Relaxed structures from a DFT study of the reaction PH2C(CH3)3(g) → PH2* + C(CH3)3* (dissociative adsorption) at the two atoms of one dimer (bare Ge and bare Ge) on otherwise H-covered Ge(001)-2×1

They can include metastable forms and reference structures, such as a clean host or a free molecule. Learned potentials proposed many of the starting structures, and made any amorphous part.

A slab (C4Ge112H57P), relaxed in r2SCAN+rVV10 with the first 64 atoms held:
174
Lattice="16.001 0 0 0 16.001 0 0 0 27.5" pbc="T T F"
H 2 0.829 6
H 6 0.829 6
H 10.001 0.829 6
H 14.001 0.829 6
H 2 3.171 6
H 6 3.171 6
H 10.001 3.171 6
H 14.001 3.171 6
H 2 4.829 6
H 6 4.829 6
H 10.001 4.829 6
H 14.001 4.829 6
H 2 7.171 6
H 6 7.171 6
H 10.001 7.171 6
H 14.001 7.171 6
H 2 8.83 6
H 6 8.83 6
H 10.001 8.83 6
H 14.001 8.83 6
H 2 11.172 6
H 6 11.172 6
H 10.001 11.172 6
H 14.001 11.172 6
H 2 12.83 6
H 6 12.83 6
H 10.001 12.83 6
H 14.001 12.83 6
H 2 15.172 6
H 6 15.172 6
H 10.001 15.172 6
H 14.001 15.172 6
Ge 2 2 7
Ge 6 2 7
Ge 10.001 2 7
Ge 14.001 2 7
Ge 2 6 7
Ge 6 6 7
Ge 10.001 6 7
Ge 14.001 6 7
Ge 2 10.001 7
Ge 6 10.001 7
Ge 10.001 10.001 7
Ge 14.001 10.001 7
Ge 2 14.001 7
Ge 6 14.001 7
Ge 10.001 14.001 7
Ge 14.001 14.001 7
Ge 0 2 8.414
Ge 4 2 8.414
Ge 8.001 2 8.414
Ge 12.001 2 8.414
Ge 0 6 8.414
Ge 4 6 8.414
Ge 8.001 6 8.414
Ge 12.001 6 8.414
Ge 0 10.001 8.414
Ge 4 10.001 8.414
Ge 8.001 10.001 8.414
Ge 12.001 10.001 8.414
Ge 0 14.001 8.414
Ge 4 14.001 8.414
Ge 8.001 14.001 8.414
Ge 12.001 14.001 8.414
Ge 4.031 0 9.822
Ge 7.972 0 9.821
Ge 12.038 -0.001 9.818
Ge 15.971 0 9.821
Ge 4.027 4 9.821
Ge 7.974 4.002 9.826
Ge 12.031 4.001 9.824
Ge 15.962 4.003 9.827
Ge 4.026 7.999 9.821
Ge 7.973 8 9.82
Ge 12.034 7.998 9.825
Ge 15.961 8 9.824
Ge 4.028 12.001 9.82
Ge 7.976 12 9.824
Ge 12.038 12.003 9.819
Ge 15.963 12 9.824
Ge 2.001 0.001 11.149
Ge 1.997 4.002 11.15
Ge 1.995 8 11.148
Ge 1.997 12.002 11.146
Ge 10.012 12.002 11.148
Ge 10.007 15.997 11.142
Ge 10.004 4.008 11.16
Ge 9.999 7.996 11.151
Ge 6.001 -0.002 11.316
Ge 14.004 -0.001 11.318
Ge 5.998 3.996 11.314
Ge 13.993 4.012 11.332
Ge 5.999 7.998 11.31
Ge 14 8 11.331
Ge 6 12.006 11.311
Ge 13.997 11.991 11.329
Ge 2 2.002 12.513
Ge 10.015 1.994 12.501
Ge 1.99 6.003 12.516
Ge 10.026 6.008 12.536
Ge 1.991 10.002 12.509
Ge 10.052 9.999 12.506
Ge 1.999 14.001 12.512
Ge 10.01 14.001 12.509
Ge 6.001 1.998 12.778
Ge 13.999 2 12.776
Ge 5.987 5.999 12.773
Ge 13.958 6.009 12.807
Ge 5.992 9.999 12.762
Ge 13.963 9.995 12.803
Ge 6.002 14 12.78
Ge 13.997 13.999 12.778
Ge 8.128 1.985 14.048
Ge 8.131 10.022 14.007
Ge 0.115 2.001 14.07
Ge 3.885 1.999 14.071
Ge 11.889 2.004 14.071
Ge 0.098 6.001 14.067
Ge 3.877 6 14.076
Ge 8.103 5.97 14.063
Ge 11.869 9.873 14.144
Ge 0.101 10.004 14.062
Ge 3.88 10.007 14.062
Ge 0.114 14.001 14.069
Ge 3.884 14.003 14.069
Ge 8.123 13.999 14.064
Ge 11.886 13.99 14.076
Ge 11.864 6.13 14.153
Ge 8.926 8.003 15.186
Ge 0.751 0 15.33
Ge 3.246 0 15.332
Ge 0.744 4.004 15.33
Ge 3.241 3.998 15.333
Ge 8.792 3.968 15.308
Ge 11.287 4.033 15.302
Ge 0.733 8.004 15.325
Ge 3.227 8.009 15.318
Ge 0.747 11.998 15.328
Ge 3.243 12.003 15.328
Ge 8.781 11.997 15.307
Ge 11.28 11.959 15.306
Ge 8.761 15.997 15.326
Ge 11.257 15.999 15.328
Ge 11.44 8.006 15.799
H 8.251 3.916 16.75
H 8.214 11.982 16.744
H 0.218 -0.001 16.774
H 3.784 0 16.774
H 8.215 0.006 16.766
H 11.782 0.001 16.776
H 0.217 3.999 16.777
H 3.78 4.003 16.777
H 11.761 3.98 16.769
H 0.218 8.006 16.775
H 3.755 8.034 16.772
H 6.331 8.875 16.82
H 0.22 11.999 16.774
H 3.785 11.993 16.771
H 11.762 12.01 16.769
H 6.674 5.659 16.912
P 7.618 8.385 17.131
H 5.342 6.551 17.665
C 6.317 6.094 17.847
H 8.151 9.486 17.832
H 9.082 5.952 17.882
C 7.31 7.104 18.429
H 6.181 5.277 18.56
C 8.651 6.444 18.756
H 9.378 7.166 19.134
H 5.788 8.309 19.428
H 8.495 5.684 19.526
C 6.717 7.785 19.663
H 7.416 8.496 20.107
H 6.489 7.022 20.413

A slab (C4Ge112H57P), relaxed in r2SCAN+rVV10 with the first 64 atoms held:
174
Lattice="16.001 0 0 0 16.001 0 0 0 27.5" pbc="T T F"
H 2 0.829 6
H 6 0.829 6
H 10.001 0.829 6
H 14.001 0.829 6
H 2 3.171 6
H 6 3.171 6
H 10.001 3.171 6
H 14.001 3.171 6
H 2 4.829 6
H 6 4.829 6
H 10.001 4.829 6
H 14.001 4.829 6
H 2 7.171 6
H 6 7.171 6
H 10.001 7.171 6
H 14.001 7.171 6
H 2 8.83 6
H 6 8.83 6
H 10.001 8.83 6
H 14.001 8.83 6
H 2 11.172 6
H 6 11.172 6
H 10.001 11.172 6
H 14.001 11.172 6
H 2 12.83 6
H 6 12.83 6
H 10.001 12.83 6
H 14.001 12.83 6
H 2 15.172 6
H 6 15.172 6
H 10.001 15.172 6
H 14.001 15.172 6
Ge 2 2 7
Ge 6 2 7
Ge 10.001 2 7
Ge 14.001 2 7
Ge 2 6 7
Ge 6 6 7
Ge 10.001 6 7
Ge 14.001 6 7
Ge 2 10.001 7
Ge 6 10.001 7
Ge 10.001 10.001 7
Ge 14.001 10.001 7
Ge 2 14.001 7
Ge 6 14.001 7
Ge 10.001 14.001 7
Ge 14.001 14.001 7
Ge 0 2 8.414
Ge 4 2 8.414
Ge 8.001 2 8.414
Ge 12.001 2 8.414
Ge 0 6 8.414
Ge 4 6 8.414
Ge 8.001 6 8.414
Ge 12.001 6 8.414
Ge 0 10.001 8.414
Ge 4 10.001 8.414
Ge 8.001 10.001 8.414
Ge 12.001 10.001 8.414
Ge 0 14.001 8.414
Ge 4 14.001 8.414
Ge 8.001 14.001 8.414
Ge 12.001 14.001 8.414
Ge 4.03 0 9.821
Ge 7.968 0 9.821
Ge 12.029 0 9.824
Ge 15.967 0 9.825
Ge 4.035 3.999 9.82
Ge 7.971 3.999 9.819
Ge 12.029 4.001 9.825
Ge 15.968 4.001 9.823
Ge 4.037 8 9.82
Ge 7.97 8.001 9.825
Ge 12.027 8 9.822
Ge 15.971 8 9.824
Ge 4.035 12.002 9.82
Ge 7.97 12.003 9.819
Ge 12.029 12 9.825
Ge 15.968 12.001 9.823
Ge 1.999 0 11.15
Ge 2.002 3.997 11.144
Ge 2.004 8 11.146
Ge 2.001 12.003 11.144
Ge 9.998 0 11.151
Ge 9.998 4.003 11.154
Ge 10.003 8.001 11.156
Ge 9.997 12 11.152
Ge 5.998 0 11.317
Ge 13.997 0 11.325
Ge 6.004 4.002 11.314
Ge 13.999 4.001 11.325
Ge 6 8.001 11.321
Ge 13.998 8 11.319
Ge 6.004 12 11.314
Ge 13.999 12 11.325
Ge 2 2.001 12.513
Ge 9.993 2.001 12.513
Ge 2.011 5.997 12.505
Ge 9.971 6.002 12.524
Ge 2.011 10.003 12.506
Ge 9.97 10.001 12.521
Ge 2 14 12.513
Ge 9.993 14.001 12.513
Ge 6.003 2 12.773
Ge 13.997 2.002 12.79
Ge 6.034 5.994 12.775
Ge 14.007 6.007 12.789
Ge 6.033 10.007 12.775
Ge 14.006 9.994 12.789
Ge 6.002 14.001 12.773
Ge 13.996 13.999 12.79
Ge 3.91 5.99 14.044
Ge 3.91 10.01 14.044
Ge 0.118 2 14.075
Ge 3.887 1.999 14.067
Ge 8.111 2.009 14.073
Ge 11.874 1.999 14.076
Ge 0.133 6 14.072
Ge 11.876 5.973 14.073
Ge 8.115 6.111 14.114
Ge 8.115 9.891 14.113
Ge 0.133 10 14.073
Ge 11.874 10.028 14.07
Ge 0.118 14 14.075
Ge 3.887 14 14.067
Ge 8.111 13.994 14.073
Ge 11.874 14.002 14.076
Ge 10.995 8.001 15.163
Ge 0.758 0 15.334
Ge 3.253 0 15.328
Ge 8.737 0 15.329
Ge 11.233 0 15.336
Ge 0.766 4 15.333
Ge 3.262 4.005 15.324
Ge 8.703 4.04 15.305
Ge 11.202 3.99 15.337
Ge 0.827 7.999 15.304
Ge 3.309 8 15.292
Ge 0.766 12 15.333
Ge 3.262 11.995 15.325
Ge 8.703 11.962 15.304
Ge 11.201 12.011 15.335
Ge 8.486 8.002 15.721
H 14.042 9.293 16.621
H 14.033 6.717 16.661
H 3.823 8 16.743
H 0.223 -0.001 16.778
H 3.788 0 16.771
H 8.207 0 16.774
H 11.771 0 16.779
H 0.229 4.009 16.778
H 3.796 4.008 16.768
H 8.207 3.998 16.764
H 11.749 4.001 16.781
H 0.373 7.996 16.772
H 0.229 11.991 16.778
H 3.796 11.994 16.769
H 8.207 12.002 16.764
H 11.747 12 16.78
P 11.54 8.029 17.466
C 13.928 6.752 17.748
C 13.942 9.29 17.709
H 13.412 10.198 18.007
H 13.384 5.86 18.068
H 10.876 6.961 18.103
H 10.889 9.13 18.06
H 14.948 9.331 18.134
H 14.93 6.709 18.18
C 13.228 8.032 18.211
C 13.098 8.057 19.735
H 12.569 7.179 20.11
H 12.577 8.952 20.081
H 14.099 8.06 20.176

A slab (C4Ge112H57P), relaxed in r2SCAN+rVV10 with the first 64 atoms held:
174
Lattice="16.001 0 0 0 16.001 0 0 0 27.5" pbc="T T F"
H 2 0.829 6
H 6 0.829 6
H 10.001 0.829 6
H 14.001 0.829 6
H 2 3.171 6
H 6 3.171 6
H 10.001 3.171 6
H 14.001 3.171 6
H 2 4.829 6
H 6 4.829 6
H 10.001 4.829 6
H 14.001 4.829 6
H 2 7.171 6
H 6 7.171 6
H 10.001 7.171 6
H 14.001 7.171 6
H 2 8.83 6
H 6 8.83 6
H 10.001 8.83 6
H 14.001 8.83 6
H 2 11.172 6
H 6 11.172 6
H 10.001 11.172 6
H 14.001 11.172 6
H 2 12.83 6
H 6 12.83 6
H 10.001 12.83 6
H 14.001 12.83 6
H 2 15.172 6
H 6 15.172 6
H 10.001 15.172 6
H 14.001 15.172 6
Ge 2 2 7
Ge 6 2 7
Ge 10.001 2 7
Ge 14.001 2 7
Ge 2 6 7
Ge 6 6 7
Ge 10.001 6 7
Ge 14.001 6 7
Ge 2 10.001 7
Ge 6 10.001 7
Ge 10.001 10.001 7
Ge 14.001 10.001 7
Ge 2 14.001 7
Ge 6 14.001 7
Ge 10.001 14.001 7
Ge 14.001 14.001 7
Ge 0 2 8.414
Ge 4 2 8.414
Ge 8.001 2 8.414
Ge 12.001 2 8.414
Ge 0 6 8.414
Ge 4 6 8.414
Ge 8.001 6 8.414
Ge 12.001 6 8.414
Ge 0 10.001 8.414
Ge 4 10.001 8.414
Ge 8.001 10.001 8.414
Ge 12.001 10.001 8.414
Ge 0 14.001 8.414
Ge 4 14.001 8.414
Ge 8.001 14.001 8.414
Ge 12.001 14.001 8.414
Ge 4.034 0 9.825
Ge 7.972 0 9.824
Ge 12.033 0 9.821
Ge 15.971 0 9.821
Ge 4.033 4.001 9.823
Ge 7.972 4.001 9.825
Ge 12.031 3.998 9.819
Ge 15.966 4 9.82
Ge 4.03 8 9.824
Ge 7.974 8.001 9.822
Ge 12.031 8.001 9.824
Ge 15.964 8.001 9.82
Ge 4.032 12 9.823
Ge 7.972 12 9.825
Ge 12.03 12.002 9.82
Ge 15.966 12.002 9.82
Ge 2.001 0 11.15
Ge 1.998 3.998 11.144
Ge 1.996 8.001 11.145
Ge 1.998 12.004 11.144
Ge 10.003 -0.001 11.151
Ge 10.004 4.001 11.152
Ge 9.998 8.001 11.156
Ge 10.003 11.998 11.154
Ge 6.004 0 11.325
Ge 14.003 0 11.316
Ge 6.002 4.001 11.325
Ge 13.997 4.001 11.314
Ge 6.003 8 11.318
Ge 14.001 8.001 11.32
Ge 6.002 12 11.325
Ge 13.997 12 11.314
Ge 2 2.001 12.512
Ge 10.008 2 12.512
Ge 1.989 5.998 12.505
Ge 10.03 6 12.52
Ge 1.989 10.004 12.505
Ge 10.029 9.999 12.524
Ge 2 14 12.513
Ge 10.008 14 12.513
Ge 6.004 2.002 12.789
Ge 13.999 2 12.772
Ge 5.994 6.008 12.789
Ge 13.967 5.994 12.774
Ge 5.994 9.994 12.788
Ge 13.967 10.007 12.774
Ge 6.004 13.999 12.79
Ge 13.998 14.001 12.773
Ge 0.089 5.991 14.043
Ge 0.089 10.012 14.042
Ge 0.113 2 14.066
Ge 3.882 2.001 14.074
Ge 8.128 1.999 14.075
Ge 11.89 2.008 14.072
Ge 3.866 6.002 14.073
Ge 8.127 5.974 14.069
Ge 11.885 6.111 14.112
Ge 11.886 9.89 14.113
Ge 3.867 10.001 14.072
Ge 8.124 10.028 14.074
Ge 0.113 14.001 14.067
Ge 3.882 14 14.075
Ge 8.128 14.002 14.077
Ge 11.89 13.993 14.073
Ge 9.007 8.001 15.162
Ge 0.747 0.001 15.328
Ge 3.242 0.001 15.333
Ge 8.768 0 15.335
Ge 11.264 0 15.328
Ge 0.737 4.006 15.324
Ge 3.234 4.001 15.332
Ge 8.801 3.99 15.333
Ge 11.299 4.04 15.303
Ge 0.688 8.002 15.291
Ge 3.17 8.002 15.304
Ge 0.738 11.996 15.324
Ge 3.234 12 15.333
Ge 8.799 12.011 15.337
Ge 11.298 11.961 15.305
Ge 11.516 8.001 15.721
H 5.95 6.727 16.574
H 0.176 8.002 16.742
H 5.981 9.297 16.681
H 0.213 0.001 16.771
H 3.776 0.002 16.778
H 8.231 0.001 16.779
H 11.794 0.001 16.774
H 0.204 4.006 16.768
H 3.77 4.009 16.777
H 8.257 3.998 16.779
H 11.793 3.999 16.763
H 3.621 8.006 16.773
H 0.204 11.992 16.768
H 3.77 11.992 16.778
H 8.253 12 16.782
H 11.794 12.003 16.764
P 8.458 7.956 17.465
C 6.056 6.692 17.661
C 6.071 9.228 17.768
H 6.592 5.777 17.923
H 9.109 6.85 18.049
H 5.053 6.631 18.09
H 9.117 9.018 18.117
H 6.607 10.11 18.125
C 6.766 7.935 18.202
H 5.062 9.255 18.186
C 6.886 7.869 19.725
H 7.401 6.964 20.05
H 7.414 8.735 20.128
H 5.882 7.856 20.158

A slab (C4Ge112H57P), relaxed in r2SCAN+rVV10 with the first 64 atoms held:
174
Lattice="16.001 0 0 0 16.001 0 0 0 27.5" pbc="T T F"
H 2 0.829 6
H 6 0.829 6
H 10.001 0.829 6
H 14.001 0.829 6
H 2 3.171 6
H 6 3.171 6
H 10.001 3.171 6
H 14.001 3.171 6
H 2 4.829 6
H 6 4.829 6
H 10.001 4.829 6
H 14.001 4.829 6
H 2 7.171 6
H 6 7.171 6
H 10.001 7.171 6
H 14.001 7.171 6
H 2 8.83 6
H 6 8.83 6
H 10.001 8.83 6
H 14.001 8.83 6
H 2 11.172 6
H 6 11.172 6
H 10.001 11.172 6
H 14.001 11.172 6
H 2 12.83 6
H 6 12.83 6
H 10.001 12.83 6
H 14.001 12.83 6
H 2 15.172 6
H 6 15.172 6
H 10.001 15.172 6
H 14.001 15.172 6
Ge 2 2 7
Ge 6 2 7
Ge 10.001 2 7
Ge 14.001 2 7
Ge 2 6 7
Ge 6 6 7
Ge 10.001 6 7
Ge 14.001 6 7
Ge 2 10.001 7
Ge 6 10.001 7
Ge 10.001 10.001 7
Ge 14.001 10.001 7
Ge 2 14.001 7
Ge 6 14.001 7
Ge 10.001 14.001 7
Ge 14.001 14.001 7
Ge 0 2 8.414
Ge 4 2 8.414
Ge 8.001 2 8.414
Ge 12.001 2 8.414
Ge 0 6 8.414
Ge 4 6 8.414
Ge 8.001 6 8.414
Ge 12.001 6 8.414
Ge 0 10.001 8.414
Ge 4 10.001 8.414
Ge 8.001 10.001 8.414
Ge 12.001 10.001 8.414
Ge 0 14.001 8.414
Ge 4 14.001 8.414
Ge 8.001 14.001 8.414
Ge 12.001 14.001 8.414
Ge 4.03 0 9.822
Ge 7.964 0 9.818
Ge 12.031 0 9.821
Ge 15.971 0 9.82
Ge 4.028 3.999 9.821
Ge 7.97 4 9.82
Ge 12.033 4.001 9.823
Ge 15.966 4.002 9.824
Ge 4.031 8 9.823
Ge 7.972 8.002 9.824
Ge 12.035 8 9.824
Ge 15.967 8.001 9.826
Ge 4.031 12.001 9.821
Ge 7.975 11.999 9.823
Ge 12.036 12 9.823
Ge 15.968 11.999 9.825
Ge 9.994 0 11.138
Ge 1.997 4 11.149
Ge 10.001 4.004 11.148
Ge 2 12 11.15
Ge 1.999 0 11.15
Ge 2 8 11.151
Ge 10.005 8.002 11.151
Ge 10.008 11.995 11.153
Ge 5.998 0.001 11.319
Ge 14.004 -0.001 11.315
Ge 5.999 3.995 11.312
Ge 13.999 4.009 11.327
Ge 6.001 7.999 11.318
Ge 14 8.002 11.33
Ge 6.002 12.005 11.313
Ge 14 11.993 11.329
Ge 1.998 2.001 12.513
Ge 9.993 1.998 12.5
Ge 1.997 6 12.514
Ge 10 6.003 12.513
Ge 2.003 10 12.516
Ge 10.022 9.996 12.524
Ge 1.999 14 12.513
Ge 9.993 14.004 12.501
Ge 5.999 2.001 12.78
Ge 14.004 1.999 12.775
Ge 6 5.992 12.771
Ge 13.99 6.008 12.801
Ge 6.005 10.007 12.77
Ge 13.993 9.995 12.806
Ge 5.999 14.002 12.779
Ge 14.001 14.002 12.778
Ge 11.881 1.99 14.048
Ge 0.116 2.001 14.074
Ge 3.882 1.999 14.071
Ge 8.118 2.001 14.068
Ge 0.118 6.004 14.082
Ge 3.889 5.992 14.062
Ge 8.111 5.999 14.061
Ge 11.865 6.023 14.089
Ge 0.124 9.997 14.081
Ge 3.895 10.007 14.065
Ge 8.121 10.005 14.051
Ge 11.881 9.978 14.125
Ge 0.117 14 14.073
Ge 3.882 14.002 14.07
Ge 8.115 14.002 14.067
Ge 11.877 14.007 14.05
Ge 0.752 0 15.333
Ge 3.248 -0.001 15.332
Ge 8.754 0.001 15.328
Ge 11.248 -0.001 15.32
Ge 0.754 4 15.337
Ge 3.25 4 15.333
Ge 8.757 4.002 15.327
Ge 11.255 3.985 15.305
Ge 0.793 7.999 15.333
Ge 3.278 7.999 15.315
Ge 8.703 8.005 15.339
Ge 0.758 12.002 15.335
Ge 3.254 12.002 15.333
Ge 8.746 12 15.326
Ge 11.242 12.023 15.324
Ge 11.215 7.988 15.429
H 13.979 8.066 16.553
H 11.808 3.933 16.741
H 0.218 -0.001 16.775
H 3.784 -0.001 16.774
H 8.22 0.001 16.771
H 11.792 0.002 16.76
H 0.22 3.999 16.78
H 3.788 4.004 16.774
H 8.227 3.996 16.773
H 13.455 6.388 16.767
H 0.325 7.996 16.797
H 3.802 7.995 16.762
H 0.229 12.006 16.78
H 3.792 12.003 16.775
H 8.213 11.993 16.77
H 11.767 12.11 16.766
H 6.373 8.234 16.872
C 13.387 7.397 17.184
C 11.945 7.876 17.301
P 7.679 8.213 17.438
H 12.556 9.961 17.444
H 11.013 5.919 17.621
H 7.631 6.814 17.69
C 11.897 9.254 17.95
H 10.887 9.672 17.956
C 11.11 6.89 18.112
H 13.859 7.379 18.175
H 10.109 7.279 18.308
H 12.227 9.179 18.994
H 11.589 6.719 19.084

A slab (C4Ge112H57P), relaxed in r2SCAN+rVV10 with the first 64 atoms held:
174
Lattice="16.001 0 0 0 16.001 0 0 0 27.5" pbc="T T F"
H 2 0.829 6
H 6 0.829 6
H 10.001 0.829 6
H 14.001 0.829 6
H 2 3.171 6
H 6 3.171 6
H 10.001 3.171 6
H 14.001 3.171 6
H 2 4.829 6
H 6 4.829 6
H 10.001 4.829 6
H 14.001 4.829 6
H 2 7.171 6
H 6 7.171 6
H 10.001 7.171 6
H 14.001 7.171 6
H 2 8.83 6
H 6 8.83 6
H 10.001 8.83 6
H 14.001 8.83 6
H 2 11.172 6
H 6 11.172 6
H 10.001 11.172 6
H 14.001 11.172 6
H 2 12.83 6
H 6 12.83 6
H 10.001 12.83 6
H 14.001 12.83 6
H 2 15.172 6
H 6 15.172 6
H 10.001 15.172 6
H 14.001 15.172 6
Ge 2 2 7
Ge 6 2 7
Ge 10.001 2 7
Ge 14.001 2 7
Ge 2 6 7
Ge 6 6 7
Ge 10.001 6 7
Ge 14.001 6 7
Ge 2 10.001 7
Ge 6 10.001 7
Ge 10.001 10.001 7
Ge 14.001 10.001 7
Ge 2 14.001 7
Ge 6 14.001 7
Ge 10.001 14.001 7
Ge 14.001 14.001 7
Ge 0 2 8.414
Ge 4 2 8.414
Ge 8.001 2 8.414
Ge 12.001 2 8.414
Ge 0 6 8.414
Ge 4 6 8.414
Ge 8.001 6 8.414
Ge 12.001 6 8.414
Ge 0 10.001 8.414
Ge 4 10.001 8.414
Ge 8.001 10.001 8.414
Ge 12.001 10.001 8.414
Ge 0 14.001 8.414
Ge 4 14.001 8.414
Ge 8.001 14.001 8.414
Ge 12.001 14.001 8.414
Ge 4.031 0 9.822
Ge 7.972 0 9.821
Ge 12.038 -0.001 9.818
Ge 15.971 0 9.821
Ge 4.027 4 9.821
Ge 7.975 4.002 9.826
Ge 12.031 4.001 9.824
Ge 15.962 4.003 9.827
Ge 4.026 7.999 9.821
Ge 7.973 8 9.82
Ge 12.034 7.998 9.825
Ge 15.961 8 9.824
Ge 4.028 12.002 9.82
Ge 7.976 12 9.824
Ge 12.038 12.003 9.819
Ge 15.963 12 9.824
Ge 2.001 0.001 11.149
Ge 1.995 8 11.147
Ge 1.997 12.002 11.146
Ge 10.012 12.002 11.148
Ge 10.007 15.997 11.142
Ge 1.997 4.002 11.15
Ge 10.005 4.009 11.16
Ge 10 7.996 11.151
Ge 6.001 -0.001 11.316
Ge 14.005 -0.001 11.318
Ge 5.998 3.996 11.314
Ge 13.993 4.013 11.332
Ge 5.999 7.998 11.31
Ge 14 8 11.331
Ge 6 12.006 11.311
Ge 13.997 11.991 11.329
Ge 2 2.002 12.513
Ge 10.015 1.994 12.501
Ge 1.99 6.003 12.516
Ge 10.026 6.008 12.537
Ge 1.991 10.002 12.509
Ge 10.053 9.999 12.506
Ge 1.999 14.001 12.512
Ge 10.01 14.001 12.509
Ge 6.001 1.998 12.778
Ge 14 2 12.776
Ge 5.987 5.999 12.773
Ge 13.958 6.009 12.807
Ge 5.992 10 12.762
Ge 13.963 9.995 12.803
Ge 6.002 14 12.78
Ge 13.997 13.999 12.778
Ge 8.128 1.985 14.048
Ge 8.131 10.022 14.007
Ge 0.115 2.001 14.07
Ge 3.885 2 14.071
Ge 11.889 2.004 14.071
Ge 0.099 6.001 14.066
Ge 3.877 6 14.075
Ge 8.103 5.97 14.064
Ge 11.869 9.872 14.144
Ge 0.101 10.004 14.062
Ge 3.88 10.007 14.062
Ge 0.115 14.001 14.069
Ge 3.884 14.003 14.069
Ge 8.123 13.999 14.064
Ge 11.886 13.99 14.075
Ge 11.864 6.13 14.153
Ge 8.926 8.004 15.187
Ge 0.751 0 15.33
Ge 3.246 0 15.331
Ge 0.745 4.004 15.33
Ge 3.241 3.998 15.333
Ge 8.793 3.968 15.308
Ge 11.288 4.033 15.302
Ge 0.733 8.004 15.325
Ge 3.227 8.009 15.318
Ge 0.747 11.998 15.328
Ge 3.243 12.004 15.328
Ge 8.782 11.997 15.307
Ge 11.28 11.959 15.305
Ge 8.762 15.997 15.325
Ge 11.257 15.999 15.328
Ge 11.44 8.007 15.799
H 8.215 11.982 16.744
H 0.219 -0.001 16.774
H 3.783 0 16.774
H 8.216 0.006 16.766
H 11.782 0.001 16.776
H 8.253 3.915 16.75
H 0.218 3.999 16.777
H 3.78 4.003 16.777
H 11.761 3.979 16.769
H 0.218 8.006 16.776
H 3.756 8.033 16.772
H 6.334 8.881 16.826
H 0.22 12 16.774
H 3.784 11.994 16.771
H 11.762 12.009 16.769
H 6.685 5.656 16.914
P 7.621 8.386 17.133
H 5.348 6.548 17.659
C 6.323 6.092 17.847
H 8.159 9.484 17.834
H 9.089 5.96 17.882
C 7.313 7.105 18.43
H 6.184 5.277 18.561
C 8.655 6.448 18.757
H 9.38 7.172 19.137
H 5.784 8.301 19.43
H 8.502 5.685 19.525
C 6.717 7.784 19.664
H 7.412 8.499 20.107
H 6.496 7.02 20.415
